Compound	Space group	Case	Method	Remark	Result
Pb2ZrHfO6	R3m, #160	uniaxial ε_[0001] = +1.6%, ε_⊥ = 0	GGA-PBE	-	strain energy 1.802 meV atom⁻¹; uniaxial normal stress (compression negative) 2.787 GPa
HgInGaTe4	I-4, #82	+0.75% equibiaxial strain in (001)	r²SCAN	without LO-TO splitting	highest optical phonon frequency at Γ 202 cm^-1
GaTe	-	sheet	HSE06@PBE	-	ionisation energy 5.65 eV
ordered In0.75Al0.25Sb	Cm, #8	ordered, space group Cm, 38% unlike pairs	r²SCAN	-	crystal density 5.289 g/cc; average nearest-neighbor distance 2.765 Å; lattice parameter a 29.93 Å; lattice parameter b 4.575 Å; lattice constant c 7.904 Å; conventional unit cell angle β 94.99 degrees
PdCoO2 delafossite	-	-4.5% axial strain in the [1-100] direction	GGA-PBE	-	mean Fermi speed 5.539 10⁵ m/s; strain energy 17.15 meV atom⁻¹; uniaxial normal stress (compression negative) -11.53 GPa
MnCoPtNi	Pmmm, #47	+1.5% equibiaxial strain in (001)	DFT-LDA	-	density of states N(E) averaged over approximately E_F ± 0.2 eV 1.182 states/eV per atom; mean Fermi speed 2.586 10⁵ m/s; spin polarization ratio near the Fermi energy 34.12 %; highest spin magnetic moment among all atomic sites 2.617 μB
rutile niobium(IV) oxide	-	-	revTPSS	-	density of states N(E) averaged over approximately E_F ± 0.2 eV 0.495 states/eV per atom
In2GaAl2P5	R3m	+2.4% uniaxial strain along [1-100]	r²SCAN	-	strain energy 4.626 meV atom⁻¹; uniaxial normal stress (compression negative) 2.759 GPa
ordered ZrSe0.5Te1.5	P3m1, #156	-	PET-MAD-S 1.6 (machine-learned potential)	doubtful: it includes the strain energy of another functional's geometry	heat of formation -1.06 eV/atom
ordered Zr0.25Ti0.75N	C2/m, #12	+1.5% axial strain in the [001] direction	DFT-LDA	-	average volume per atom 9.8 Å^3/atom
NbCo2Al	P4/mmm, #123	-	GGA-PBE	-	elastic stiffness constant C13 145.5 GPa; elastic stiffness constant C33 289.7 GPa; elastic stiffness constant C44 116.2 GPa; Poisson's ratio (Voigt–Reuss–Hill average) 0.295; longitudinal wave velocity of the polycrystalline aggregate 6.411 km s⁻¹; polycrystalline shear wave velocity 3.454 km s⁻¹
MnCoPdNi	Pmmm, #47	-	GGA-PBE	-	magnetization M 1.54 μB/atom